First-principles data

Formula  Case  Theory  Remark  Result
ferroelectric Pca2_1 Hf$_{0.5}$Zr$_{0.5}$O$_{2}$(001) film sandwiched between Ta-terminated TaN(111) electrodes under short-circuit conditions  8 cation planes thick, ordered alloy, rock-salt TaN strained to fit the film, abrupt single-domain model, polarization counted from cubic fluorite, with 1/2 O added and 1/2 H added for each outermost cation at its top interface, at the top electrode  PBEsol with a finer k-mesh on r2SCAN+rVV10 geometries  the same calculation in r2SCAN+rVV10 missed its lab check; an electrode reconstructed; a band edge may be pinned at the Fermi level; includes any change in the interface's bonding  change in the electron barrier on polarization switching (pointing away from the electrode minus toward it) -0.91 eV
ferroelectric Pca2_1 ZrO$_{2}$(001) film sandwiched between W(110) electrodes under short-circuit conditions  8 cation planes thick, bcc W strained to fit the film, abrupt single-domain model, polarization counted from cubic fluorite, with 1 O removed for each outermost cation at its top interface, at the bottom electrode  PBEsol on r2SCAN+rVV10 geometries  the same calculation in r2SCAN+rVV10 missed its lab check; includes any change in the interface's bonding  change in the electron barrier on polarization switching (pointing away from the electrode minus toward it) -0.47 eV
shorted MIM capacitor with a wurtzite Al$_{0.67}$Sc$_{0.33}$N(0001) dielectric and Pd(001) electrodes  monodomain ferroelectric 8 cation layers thick, fcc Pd strained to be commensurate with it, less abundant cation ordered into zigzag chains, sharp interfaces  PBEsol with a finer k-mesh on r2SCAN+rVV10 geometries  the same calculation in r2SCAN+rVV10 missed its lab check; the electrode is strained by up to 6.7%; an electrode reconstructed; includes any change in the interface's bonding  change in the electron barrier on polarization switching (pointing away from the electrode minus toward it) 0.50 eV
ferroelectric Pca2_1 Hf$_{0.5}$Zr$_{0.5}$O$_{2}$(001) film sandwiched between W-terminated WN(0001) electrodes under short-circuit conditions  8-cation-plane slab with ordered cations, WN in the NiAs structure epitaxially strained to the slab, atomically abrupt contacts, no domain walls, zero of polarization at cubic fluorite  spin-polarized r2SCAN+rVV10 on geometries relaxed without spin  the same calculation in r2SCAN+rVV10 missed its lab check; the electrode is strained by up to 7.2%; sensitive to spin; includes any change in the interface's bonding  change in the electron barrier on polarization switching (pointing away from the electrode minus toward it) -0.11 eV
shorted MFM stack of RuAl(110)/o-Hf$_{0.5}$Zr$_{0.5}$O$_{2}$(001) (Pca21)/RuAl(110)  8 cation planes thick, ordered alloy, CsCl-type RuAl strained to fit the film, abrupt single-domain model, polarization counted from cubic fluorite, with 1/2 O removed and 1/2 N added for each outermost cation at its top interface, at the bottom electrode  TASK on r2SCAN+rVV10 geometries  the same calculation in r2SCAN+rVV10 missed its lab check; includes any change in the interface's bonding  change in the electron barrier on polarization switching (pointing away from the electrode minus toward it) -0.02 eV
ferroelectric Pca2_1 Hf$_{0.5}$Zr$_{0.5}$O$_{2}$(001) film sandwiched between Ti-terminated TiN(111) electrodes under short-circuit conditions  8 cation planes thick, ordered alloy, rock-salt TiN strained to fit the film, single domain, polarization counted from cubic fluorite, with Al in place of all the outermost cations and 1/2 O removed for each outermost cation at its top interface, at the bottom electrode  PBEsol with a finer k-mesh on r2SCAN+rVV10 geometries  the same calculation in r2SCAN+rVV10 missed its lab check; an interface reacted; includes any change in the interface's bonding  change in the electron barrier on polarization switching (pointing away from the electrode minus toward it) 0.44 eV
ferroelectric Pca2_1 Hf$_{0.5}$Zr$_{0.5}$O$_{2}$(001) film sandwiched between Mo(110) electrodes under short-circuit conditions  8 cation planes thick, ordered alloy, bcc Mo strained to fit the film, abrupt single-domain model, polarization counted from cubic fluorite, with Pt in place of the metal of the electrode's first plane at its top interface, at the top electrode  TASK on r2SCAN+rVV10 geometries  the same calculation in r2SCAN+rVV10 missed its lab check; an electrode reconstructed; includes any change in the interface's bonding  change in the electron barrier on polarization switching (pointing away from the electrode minus toward it) -1.08 eV
ferroelectric Pca2_1 Hf$_{0.5}$Zr$_{0.5}$O$_{2}$(001) film sandwiched between Ti-terminated TiC(111) electrodes under short-circuit conditions  abrupt monodomain MFM stack, ordered alloy of 8 cation layers, rs-TiC strained to the ferroelectric's lattice, P with respect to cubic fluorite  spin-polarized r2SCAN+rVV10 on geometries relaxed without spin  the same calculation in r2SCAN+rVV10 missed its lab check; includes any change in the interface's bonding  change in the electron barrier on polarization switching (pointing away from the electrode minus toward it) 0.45 eV
a shorted capacitor of wurtzite Al0.67Sc0.33N (0001) between Mo(110) electrodes  8 cation planes thick, ordered alloy with zigzag chains of the rarer cation, bcc Mo strained to fit the film, abrupt single-domain model, with W in place of the metal of the electrode's first plane at its top interface, at the top electrode  RPBE on r2SCAN+rVV10 geometries  the same calculation in r2SCAN+rVV10 missed its lab check; includes any change in the interface's bonding  change in the electron barrier on polarization switching (pointing away from the electrode minus toward it) -0.47 eV
a shorted capacitor of wurtzite Al0.67Sc0.33N (0001) between W(110) electrodes  8 cation planes thick, ordered alloy with zigzag chains of the rarer cation, bcc W strained to fit the film, abrupt single-domain model, with 2/3 N added for each outermost cation at its top interface, at the top electrode  r2SCAN+rVV10  this method missed its lab check; an electrode reconstructed; includes any change in the interface's bonding  change in the electron barrier on polarization switching (pointing away from the electrode minus toward it) -0.12 eV; effective screening length -0.005 Å
a shorted capacitor of wurtzite AlN (0001) between Pt(111) electrodes  8 cation planes thick, fcc Pt strained to fit the film, abrupt single-domain model, with 1 N removed and 1 O added for each outermost cation at its top interface, at the top electrode  PBEsol with a finer k-mesh on r2SCAN+rVV10 geometries  the same calculation in r2SCAN+rVV10 missed its lab check; an electrode reconstructed; includes any change in the interface's bonding  change in the electron barrier on polarization switching (pointing away from the electrode minus toward it) 1.92 eV
ferroelectric Pca2_1 ZrO$_{2}$(001) film sandwiched between Ta-terminated TaN(111) electrodes under short-circuit conditions  8 cation layers, rock-salt TaN strained to match the film, abrupt interfaces, single domain, polarization referenced to cubic fluorite  PBEsol on r2SCAN+rVV10 geometries  the same calculation in r2SCAN+rVV10 missed its lab check; an electrode reconstructed; includes any change in the interface's bonding  change in the electron barrier on polarization switching (pointing away from the electrode minus toward it) -0.69 eV
ferroelectric Pca2_1 ZrO$_{2}$(001) film sandwiched between N-terminated HfN(111) electrodes under short-circuit conditions  8 cation layers, rock-salt HfN strained to match the film, abrupt interfaces, single domain, polarization referenced to cubic fluorite  LDA on r2SCAN+rVV10 geometries  the same calculation in r2SCAN+rVV10 missed its lab check; an electrode reconstructed; includes any change in the interface's bonding  change in the electron barrier on polarization switching (pointing away from the electrode minus toward it) -0.18 eV
metal-ferroelectric-metal stack of (111)-oriented Pca2_1 Hf$_{0.5}$Zr$_{0.5}$O$_{2}$ and Rh(111) electrodes at zero bias  6 cation planes thick, ordered alloy, fcc Rh strained to fit the film, abrupt single-domain model, polarization counted from cubic fluorite, with 1/2 O removed and 1/2 N added for each outermost cation at its top interface, at the top electrode  RPBE on r2SCAN+rVV10 geometries  the same calculation in r2SCAN+rVV10 missed its lab check; includes any change in the interface's bonding  change in the electron barrier on polarization switching (pointing away from the electrode minus toward it) 0.11 eV
MoSi$_{2}$(110)/w-Al$_{0.86}$B$_{0.14}$N(0001)/MoSi$_{2}$(110) heterostructure under short-circuit boundary conditions  8 cation planes thick, ordered alloy with zigzag chains of the rarer cation, tetragonal MoSi2 strained to fit the film, abrupt single-domain model  PBEsol with a finer k-mesh on r2SCAN+rVV10 geometries  the same calculation in r2SCAN+rVV10 missed its lab check; an electrode reconstructed; includes any change in the interface's bonding  change in the electron barrier on polarization switching (pointing away from the electrode minus toward it) 0.34 eV
shorted MIM capacitor with a wurtzite Al$_{0.86}$B$_{0.14}$N(0001) dielectric and Pt(111) electrodes  monodomain ferroelectric 8 cation layers thick, fcc Pt strained to be commensurate with it, less abundant cation ordered into zigzag chains, sharp interfaces  PBEsol with a finer k-mesh on r2SCAN+rVV10 geometries  the same calculation in r2SCAN+rVV10 missed its lab check; an electrode reconstructed; includes any change in the interface's bonding  change in the electron barrier on polarization switching (pointing away from the electrode minus toward it) 0.05 eV
ferroelectric Pca2_1 Hf$_{0.5}$Zr$_{0.5}$O$_{2}$(001) film sandwiched between O-terminated IrO$_{2}$(100) electrodes under short-circuit conditions  8 cation planes thick, ordered alloy, rutile IrO2 strained to fit the film, abrupt single-domain model, polarization counted from cubic fluorite, with 1/2 O removed and 1/2 F added for each outermost cation at its top interface, at the bottom electrode  RPBE on r2SCAN+rVV10 geometries  the same calculation in r2SCAN+rVV10 missed its lab check; an electrode reconstructed; includes any change in the interface's bonding  change in the electron barrier on polarization switching (pointing away from the electrode minus toward it) 1.93 eV
a shorted capacitor of wurtzite AlN (0001) between Ti-ended TiN(111) electrodes  8 cation planes thick, rock-salt TiN strained to fit the film, abrupt single-domain model, with 1/3 N added for each outermost cation at its top interface, at the bottom electrode  PBEsol on r2SCAN+rVV10 geometries  the same calculation in r2SCAN+rVV10 missed its lab check; includes any change in the interface's bonding  change in the electron barrier on polarization switching (pointing away from the electrode minus toward it) -0.29 eV
short-circuited Au/PbTiO$_{3}$/Au heterostructure (tetragonal P4mm film, all layers (001)-oriented)  TiO$_{2}$-terminated film of 17 cation planes between fcc Au electrodes strained to fit it, abrupt single-domain  RPBE on r2SCAN+rVV10 geometries  the same calculation in r2SCAN+rVV10 missed its lab check; the electrode is strained by up to 5.7%; sensitive to the k-mesh; a band edge is near the Fermi level in r2SCAN+rVV10, so carriers may spill into the film; includes any change in the interface's bonding  change in the electron barrier on polarization switching (pointing away from the electrode minus toward it) 0.85 eV
wurtzite Zn$_{0.67}$Mg$_{0.33}$O(0001) sandwiched between short-circuited W-terminated WN(0001) electrodes  8 cation monolayers (ML), ordered zigzag-chain arrangement of the rarer cation, NiAs-type WN lattice-matched to the film by strain, one domain  LDA on r2SCAN+rVV10 geometries  the same calculation in r2SCAN+rVV10 missed its lab check; an interface reacted; carriers spilled into the film in r2SCAN+rVV10, so barriers and fields reflect a pinned band edge, not the interface; includes any change in the interface's bonding  change in the electron barrier on polarization switching (pointing away from the electrode minus toward it) 0.15 eV
LaNiO$_{3}$(001)/Pca2_1-Hf$_{0.5}$Zr$_{0.5}$O$_{2}$(001)/LaNiO$_{3}$(001) heterostructure in short circuit with LaO electrode termination at both interfaces  8 cation planes thick, ordered alloy, cubic perovskite LaNiO3 strained to fit the film, abrupt single-domain model, polarization counted from cubic fluorite  RPBE on r2SCAN+rVV10 geometries  the same calculation in r2SCAN+rVV10 missed its lab check; the electrode is strained by up to 6.2%; an electrode reconstructed; includes any change in the interface's bonding  change in the electron barrier on polarization switching (pointing away from the electrode minus toward it) 0.35 eV
ferroelectric Pca2_1 Hf$_{0.5}$Zr$_{0.5}$O$_{2}$(001) film sandwiched between W(110) electrodes under short-circuit conditions  8 cation planes thick, ordered alloy, bcc W strained to fit the film, single domain, polarization counted from cubic fluorite, with Ge in place of all the outermost cations at its top interface, at the top electrode  PBEsol on r2SCAN+rVV10 geometries  the same calculation in r2SCAN+rVV10 missed its lab check; an interface reacted; includes any change in the interface's bonding  change in the electron barrier on polarization switching (pointing away from the electrode minus toward it) 1.20 eV
short-circuited RuAl/KNbO$_{3}$/RuAl (001) heterostructure with Ru-terminated RuAl and with KNbO$_{3}$ in the tetragonal P4mm phase  16 cation planes thick, ending in NbO2 below and KO above, CsCl-type RuAl strained to fit the film, abrupt single-domain model, at the top electrode  PBEsol on r2SCAN+rVV10 geometries  the same calculation in r2SCAN+rVV10 missed its lab check; the electrode is strained by up to 5.8%; sensitive to the k-mesh; carriers spilled into the film in r2SCAN+rVV10, so barriers and fields reflect a pinned band edge, not the interface; includes any change in the interface's bonding  change in the electron barrier on polarization switching (pointing away from the electrode minus toward it) 0.37 eV
slab of Pca2_1 Hf$_{0.5}$Zr$_{0.5}$O$_{2}$(001) in contact on both sides with the Si face of short-circuited CoSi$_{2}$(001) electrodes  8 cation planes thick, ordered alloy, fluorite-type CoSi2 strained to fit the film, abrupt single-domain model, polarization counted from cubic fluorite, with 1/2 O removed and 1/2 F added for each outermost cation at its top interface, at the bottom electrode  LDA on r2SCAN+rVV10 geometries  the same calculation in r2SCAN+rVV10 missed its lab check; the electrode is strained by up to 5.1%; includes any change in the interface's bonding  change in the electron barrier on polarization switching (pointing away from the electrode minus toward it) 0.06 eV